DFT results

Y2IrSi2 (space group C2/m), (010) surface, 8.3 Å film by GGA-PBEsol => surface energy per unit area 1.9 J/m2
Fr$_2$NiCl$_6$ (space group Fm$\bar{3}$m), neutral vacant chlorine site, 36-atom supercell, referenced to the pure elements by r2SCAN+rVV10 => E$_f$ 0.6 eV
BaGa2Ge2 (space group P-3m1) by PET-OMAD-S (machine-learned potential) => E$_f$ -0.4 eV atom⁻¹
HfZr$_4$Se$_7$Te$_3$ (space group P3m1), neutral vacant zirconium site (site 4 of 4), 45-site supercell by rev-vdW-DF2 => DOS within ~0.4 eV of E$_F$ 0.378 states/eV per atom
tetragonal SnO, ultrathin sheet, 2-layer stack by r2SCAN+D3(BJ) => conduction band minimum below the vacuum level 3.5 eV; vs lab value: SnO (P4/nmm): electron affinity 3.8 eV (printed film about 4 nm thick, UPS)
Y$_8$SiBi$_3$Te$_4$ (space group R$\bar{3}$m) by MS1 => DOS within ~0.4 eV of E$_F$ 0.345 states/eV per atom
Ir6InAl (space group P4/mmm), Au substituting for Ir (next to 4 In and 8 Ir), 1 in 24 by GGA-PBEsol => DOS within ~0.4 eV of E$_F$ 0.959 states/eV per atom
ZnRe$_2$O$_8$ (space group P$\bar{3}$m1), ultrathin sheet, 1-layer slab by r2SCAN+D3(BJ) => conduction band minimum below the vacuum level 4.7 eV
CaMgSc$_4$O$_8$ (space group R3m), cadmium dopant on a scandium site (4-fold site), 1 out of 16 by r²SCAN => cell parameter a 6.282 Å, lattice constant c 15.59 Å, average distance from the dopant site to its 4 nearest neighbors 2.185 Å, lattice volume change on a per-atom basis 0.919 %
chlorargyrite (AgCl), (001) face, 16.3 Å thin film by DFT-LDA => conduction band minimum below the vacuum level 5.1 eV; vs lab value: AgCl (Fm-3m): electron affinity 3 eV
(100) PdAu$_3$In$_2$ surface (space group C2/m), 12.0 Å thin film by GGA-PBEsol => calculated VBM–CBM gap 0.0 eV
TiRh$_2$Pd (space group P4/mmm), neutral titanium on the palladium site, 32-atom supercell, referenced to the pure elements by GAM => E$_f$ -0.8 eV